First-principles data

Y3PdPtCd4 (Cm) / r2SCAN / mean Pd–neighbor distance (9 nearest neighbors): 2.941 Å / mean Pt–neighbor distance (9 nearest neighbors): 2.945 Å